Calculations on the reaction Al(acac)(CH3)2* → Al(acac)(CH3)* + CH3* on Al/Cu-terminated θ-CuAl2(101) (acac: acetylacetonate) with r2SCAN+rVV10//rev-vdW-DF2 (remark: this method puts whole depositions too far uphill) yield a reaction energy (each species adsorbed separately) of -0.62 eV.
With HSE06-D3(BJ)//r2SCAN+rVV10, we obtain for the etch step (*Ge)GeF3 + F(g) → *Ge• + GeF4(g) (F• breaking the last Ge-Ge back bond; once the site has reacted with 2 F2) on Si0.5Ge0.5(100)-(2×1), with one F on each dimer atom (1.22 nm² cell) (remark: not checked against measurements; one random arrangement of the alloy; other bonds change too) a reaction energy (from the separated reactants to the separated products) of -2.67 eV, a reaction energy (from the separated reactants to the adsorbed products, before desorption) of -3.18 eV and a desorption energy of the gaseous product of 0.51 eV.
With r2SCAN+rVV10, we obtain for the reaction SnH3* → SnH2* + H* (decomposition of an adsorbed fragment; the group's H moves to a surface Ge atom that is two bonds from its site, and its Sn atom bonds to a surface Ge atom that is two bonds from its site) at the two atoms of one dimer (Ge-SnH3 and Ge-H) on otherwise clean Ge(001)-2×1 (2.56 nm² cell) (remark: not checked against measurements; a state with two lone dangling bonds may have a lower, spin-polarized form) a reaction energy of -0.52 eV.
With HSE06-D3(BJ)//r2SCAN+rVV10, we obtain for the etch step *HfF5 + *O + HF(g) + H2O(g) → *HfF5-F + *O-H + H2O(g) (HF splitting its H-F bond over HfF5 and O, with H2O as the proton's relay) on amorphous HfO2 with 6.7 F per nm² (at a site where one Hf atom starts bonded to F at 1.89, F at 2.06, F at 2.09, F at 2.15, F at 2.16, O at 1.96 Å, 1.19 nm² cell) (remark: not checked against measurements; an adsorbed atom ends beneath the surface; one patch of a glass that a learned potential made; one site of one small amorphous model; the surface is metastable, as it has a lower form) a reaction energy (from the separated reactants to the separated products, at the best site found) of -0.72 eV.